DFT results

When a Zn atom (bonded to 4 O; 3.20 Å from the defect) at interstitial H (charge -1; as H on metal; nearest metals Zn at 1.7 Å, Zn at 1.8 Å, In at 2.9 Å, Zn at 3.0 Å and Zn at 3.2 Å) in amorphous ternary oxide containing indium and zinc in a mole ratio of 1 to 2 is calculated with r2SCAN (remark: not checked against measurements; a learned potential made the glass; usually not the lowest form at this charge; without the cell's charged background, about 0.2 eV higher per unit of positive charge; with the core hole its sign may differ), the initial-state Zn 1s binding-energy shift (relative to its element's mean in the defect-free film) is 0.40 eV and the initial-state Zn 1s binding-energy shift (relative to the same atom without the defect) is -0.03 eV. When a Zn atom (bonded to 4 O; 3.31 Å from the defect) at interstitial H (charge +1; as a hydroxyl; nearest metals Zn at 2.4 Å, Ga at 2.4 Å, Zn at 2.6 Å, In at 2.7 Å and Ga at 3.3 Å) in amorphous In-Ga-Zn oxide (In:Ga:Zn = 1:1:4) is calculated with r2SCAN (remark: not checked against measurements; a learned potential made the glass; includes a lasting rearrangement of the glass; without the cell's charged background, about 0.2 eV higher per unit of positive charge; with the core hole its sign may differ), the initial-state Zn 1s binding-energy shift (relative to its element's mean in the defect-free film) is -0.17 eV and the initial-state Zn 1s binding-energy shift (relative to the same atom without the defect) is -0.20 eV.